formula; space group; case; method; remark; result; experiment
GeSiCSn; Pmn2₁, #31; -1% [001] uniaxial strain; PBEsol; doubtful: the gap is so narrow that the bands may be crossed or inverted; calculated lowest direct bandgap 0.139 eV; -
scandium nitride (ScN); P6₃/mmc, #194; relaxed from the NiAs structure type; PBE; -; calculated band gap Eg 0.00 eV; ScN (Fm-3m): band gap = 0.9 eV
Mo₂VS₄Se₂; -; nanosheet; PBEsol; doubtful; vacuum work function 5.50 eV; -
VNbC₂; P6̄m2, #187; (0001) in-plane biaxial strain of -3%; PBE; -; V/N 10.0 A^3/atom; -
ordered Hf₀.₂₅Zr₀.₅Ti₀.₂₅O₂; C2/m, #12; -; PBEsol; -; formation energy per atom -3.40 eV atom⁻¹; -
HfNbTi₂O₈; Pmmm, #47; (100) in-plane biaxial strain of -2%; MACE-MPA-0 (machine-learned potential); -; V/N 11.4 A^3/atom; -
ordered In₀.₅Ga₀.₅AlO₃; R3, #146; -; MACE-MPA-0+D3(BJ) (machine-learned potential); -; V/N 9.9 A^3/atom; -
Mg₅AgAuZn₅; Pm, #6; (010) in-plane biaxial strain of -1.5%; PBEsol; -; calculated band gap Eg 0.00 eV; -